intermetallic TbGa2 [P6/mmm]; r²SCAN; bulk modulus: 83 GPa
Li6Si2O7 [P-421m]; r2SCAN+rVV10; bulk modulus: 90 GPa
intermetallic HoGa3 [R-3m]; r²SCAN; bulk modulus: 78 GPa
Na2N2O5 [P1]; r²SCAN; bulk modulus: 22 GPa
orthorhombic SnTi3, no spin; PBE; bulk modulus: 116 GPa
TaCuAlH (tantalum copper aluminum hydride) [P4/nmm]; r²SCAN; bulk modulus: 171 GPa
VRhGe (vanadium rhodium germanide) [Pnma]; r²SCAN; bulk modulus: 168 GPa
TiMoC2 (titanium molybdenum carbide) [P6_3/mmc]; r²SCAN; bulk modulus: 297 GPa
trirutile nickel tantalate; r²SCAN; bulk modulus: 210 GPa
Ag2LaLuS4 (silver lanthanum lutetium sulfide) [P-1]; r²SCAN; bulk modulus: 53 GPa
Pb3BaBr4F4 [P4mm]; r2SCAN+rVV10; bulk modulus: 50 GPa
Tm3Co3Ni4B2 (thulium cobalt nickel boride) [R3m]; PBE; bulk modulus: 151 GPa
RbNbB2O6 [R-3m]; r²SCAN; bulk modulus: 67 GPa
Au3Zn [I4/mcm]; r²SCAN; bulk modulus: 138 GPa
NaBi2VO6 [P21]; r²SCAN; bulk modulus: 65 GPa
intermetallic ScPt4Al [P4/mmm]; r²SCAN; bulk modulus: 213 GPa
MgP2N4 [I-4]; r²SCAN; bulk modulus: 156 GPa
GdZrReB6 [Pmma]; r²SCAN; bulk modulus: 236 GPa
MoCrReB6 (molybdenum chromium rhenium boride) [P3m1], no spin; r²SCAN; bulk modulus: 320 GPa
intermetallic LaAu2Ga [Cmcm]; PBE; bulk modulus: 86 GPa
CoMnO4H [P2_1]; r2SCAN+rVV10; bulk modulus: 223 GPa
GdU4N5 (gadolinium uranium nitride) [P2_1/m]; r²SCAN; bulk modulus: 173 GPa
intermetallic Mn4FeBe7 [P-3m1]; r²SCAN; bulk modulus: 115 GPa
NiPtSi (nickel platinum silicide) [Pnma]; r²SCAN; bulk modulus: 219 GPa
K2Ti5O8N2 [C2/m]; r2SCAN+rVV10; bulk modulus: 92 GPa
intermetallic Os2VAl [Fm-3m]; r²SCAN; bulk modulus: 292 GPa
Cu2Eu2SiAs [Pc]; r²SCAN; bulk modulus: 72 GPa
Li2ZrTeO6 [R3]; r²SCAN; bulk modulus: 134 GPa
Lu2AsO2 [Ibam]; r²SCAN; bulk modulus: 77 GPa
Cu2Mn3O8 [C2/m]; r²SCAN; bulk modulus: 161 GPa
GdFeO3-type lanthanum titanium trioxide, no spin; PBE; bulk modulus: 171 GPa
Sc3O7As [R3m]; r²SCAN; bulk modulus: 114 GPa